| Crystal | Space group | System | Functional | Remark | Result |
|---|---|---|---|---|---|
| bismuth iron aluminum oxide Bi2FeAlO6 | P4/mmm, No. 123 | 6 GPa | PBE+U | doubtful | net moment 0.49 μB per atom |
| wurtzite GaAs | P63mc, No. 186 | biaxial ε_∥ = -1.5%, (0001) plane | GFN1-xTB (tight binding) | - | lowest optical phonon at the zone centre (negative if imaginary) 45.75 cm⁻¹ |